When RuO4 adsorbed on bare Pnma-NiSi(010) (b < a, c) (in-plane cell area 1.13 nm²) is calculated with rev-vdW-DF2//r²SCAN+rVV10 (remark: not checked against measurements; its electronic state is in doubt; the adsorbed molecule has a nearly broken bond; the slab has a lower form), the molecular adsorption energy (negative if bound) is -6.73 eV.

We ran optB88-vdW//r²SCAN+rVV10 on the reaction Hf(NMe2)4 → C8H23HfN4* + H* (by C-H scission; Hf(NMe2)4 = tetrakis(dimethylamido)hafnium) at a full inhibitor layer of methanesulfonic acid (bound by MeSO3H → CH3SO3* + ½ H2; 6.1 per nm²) on clean W(110) surface (in-plane cell area 1.48 nm²) (remark: not checked against measurements; a product has no bond to the surface, and might desorb; includes a rearrangement of the surface; the inhibitors move aside, over an unknown barrier) and found that its reaction energy to the adsorbed products, relative to the separated reactants is -0.70 eV.

When germanium–chlorine bond cleavage in Ge(OH)₃-Cl by H₃PO₄ under aqueous conditions (extra explicit waters: 3, etchant: 1 M, mechanism: associative) is calculated with PBE0-D3(BJ)/SMD//B3LYP-D4 (remark: this method missed its lab check), the Gibbs free energy of the reactant complex relative to the separated reactants at 25 °C is 9.4 kJ/mol, the Gibbs free energy of the first transition state (Ge-O bond formation) relative to the separated reactants at 25 °C is 24.9 kJ/mol, the ΔG for forming the first intermediate, an adduct, from the separate reactants at 25 °C is 5.2 kJ/mol, the ΔG(separated reactants → TS2) at 25 °C (H transfer) is 21.0 kJ/mol, the Gibbs energy ΔG of the 2nd intermediate (addition complex) relative to the infinitely separated reactants at 25 °C is 15.9 kJ/mol and the relative Gibbs energy of TS3 (Ge-Cl scission and H transfer, 25 °C, separated reactants = 0) is 18.4 kJ/mol.

We ran RPBE//rev-vdW-DF2 on Ta(CH₃OH)(NH) on N-terminated ε-TaN(101̄1) (remark: the same calculation in rev-vdW-DF2 missed its lab check) and found that its reaction energy of formation from solid tantalum and the gases CH₄, H₂O, NH₃ and H₂ is 0.49 eV.